compound  symmetry  functional  remark  photon energy at which absorption reaches 1 per μm [eV]
α-SnS  -  r²SCAN with independent particles and vdW-DF3-opt2's gap, where absorption reaches 1 per μm  by direct transitions alone, 0.29 eV above the indirect gap  1.08
FeZn2H6  Fm-3m  r²SCAN with independent particles and r²SCAN's gap, where absorption reaches 1 per μm  -  3.02